DFT results

C₁₅H₉BrClN₂O₃Re in P1̄; r²SCAN+rVV10; atomic volume: 12.0 Å3/atom
Rb3Sc3HfS8 in R-3m; r²SCAN+rVV10; atomic volume: 25.1 Å3/atom
PuNa₂O₂Cl₄ in C2/m; r²SCAN; atomic volume: 23.3 Å3/atom
Cu2SF in R-3m; r²SCAN; atomic volume: 16.4 Å3/atom
VNbCu₆Te₈ in P4̄2m; r²SCAN+rVV10; atomic volume: 25.3 Å3/atom
MnCrAs₂ in Pmma; r²SCAN; atomic volume: 17.3 Å3/atom
CuFeGe₄ in I4/mcm; r²SCAN; atomic volume: 14.8 Å3/atom
Sc2FeZn3 in R-3m; r²SCAN; atomic volume: 16.2 Å3/atom